First-principles data

Calculations on Cr2GaCoO6 [R3] with r2SCAN+U yield an elastic shear modulus of 118 GPa, an E-modulus of 301 GPa, a Poisson's ratio σ of 0.28, a crystal density of 5.77 g/cm^3, an incompressibility K of 227 GPa and a universal elastic anisotropy index of 0.05.
Calculations on Ga2IrRu [P4/mmm] with DFT (r2SCAN) yield an average volume of ruthenium atoms by Bader partitioning of 16.0 Å³, an average volume of iridium atoms by Bader partitioning of 18.1 Å³ and an average volume of gallium atoms by Bader partitioning of 10.2 Å³.